According to rev-vdW-DF2, the reaction Mo(HBr)N* → MoN* + HBr* on Mo/N-terminated β-Mo2N(001) has a Mo-Br distance in the transition state (breaking bond) of 3.22 Å, a magnitude of the transition state's imaginary frequency (rigid slab) of 29 cm-1, a net Bader charge on the adsorbate in the transition state of -0.66 e and a zero-point correction to the forward barrier of -0.02 eV.